At the LAK level, SrPb2Zr2Nb2O12 [R-3m] (remark: doubtful: it includes the strain energy of another functional's geometry) shows an energy of formation of -2.9 eV/atom.
At the GGA-PBEsol level, the Fe-Co-Ni compound FeCo2Ni [P4/mmm] shows an energy of formation of 0.0 eV/atom.
According to MACE-MPA-0 (machine-learned potential), L12 TiPt3 [Pm-3m] has an energy of formation of -0.9 eV/atom.
According to r2SCAN meta-GGA, the lead tin oxide PbSnO2 [P21/m] (remark: doubtful: it includes the strain energy of another functional's geometry) has an energy of formation of -1.4 eV/atom.
According to MACE-MPA-0 (machine-learned potential), I1 K1 O4 [F-43m] has an energy of formation of -0.8 eV/atom. As measured, I1 K1 O4 (I41/a) has a formation enthalpy of -467.2 kJ/mol (298 K).
According to PBEsol+D3(BJ), ZnCd3S4 [Pm] (P1 order with 42% unlike pairs) (remark: doubtful: it includes the strain energy of another functional's geometry) has an energy of formation of -0.7 eV/atom.
At the TPSS level, Ba1 O3 S1 [P21/m] (remark: doubtful: it includes the strain energy of another functional's geometry) shows an energy of formation of -2.2 eV/atom. As measured, it has a formation enthalpy of -282.6 kcal/mol (298 K).
According to WC, Pb3S2Se [P-3m1] (remark: doubtful: it includes the strain energy of another functional's geometry) has an energy of formation of -0.5 eV/atom.
According to WC, As4 Cd1 Ge2 Sn1 [Cm] (remark: doubtful: it includes the strain energy of another functional's geometry) has an energy of formation of 0.2 eV/atom.
At the r2SCAN meta-GGA level, Y2InGaO6 [R3] shows an energy of formation of -2.9 eV/atom.
According to GGA-PBE, the Co-Pt-Al compound CoPtAl2 [P4/mmm] has an energy of formation of -0.7 eV/atom.
At the DFT-LDA level, 2H-SiC (initial structure: wurtzite) shows an energy of formation of -0.3 eV/atom. Experimentally, SiC (3C, F-43m) has a formation enthalpy of -62.7 kJ/mol (298 K).